First-principles data

We ran r2SCAN meta-GGA on Cu₂InS₃ (Fdd2) and found that its G is 26 GPa and its Young's modulus is 70 GPa.
We ran r2SCAN meta-GGA on a (210)-oriented NbV surface (Pm3̄m) and found that its WF is 3.87 eV.
We ran r2SCAN meta-GGA on ScZr₃₀Sn₁₈Si₅ (R3̄m) and found that its total magnetic moment per atom is 0.00 μB per atom.
We ran HSE06 hybrid DFT on SrB₂S₄ (R3̄) and found that its theoretical electronic band gap is 3.94 eV.
We ran the study of adsorption in BEEF-vdW (on RPBE's structures) on the (014) surface of Ti4Ge3Si (P21/m) and found that its BEEF-vdW error estimate for E_ads(O) is 0.28 eV.
We ran r2SCAN+rVV10 on KYTe₂ (R3̄m) and found that its crystallographic density Dx is 4.55 g/cm³, its energy relative to competing phases is -161 meV/atom and its energy of cohesion is 4.23 eV/atom.
We ran a search for hops corrected in HSE06 (with a learned potential, which alone relaxed some or all structures) on Rb₃KCdCl₆ (R3̄c) and found that its Em(V_Cl) along the lowest-barrier path (HSE06) is 0.316 eV.
We ran r2SCAN meta-GGA on LuBi15Nb16O64 (P1) and found that its volume per atom is 13.6 Å3/atom.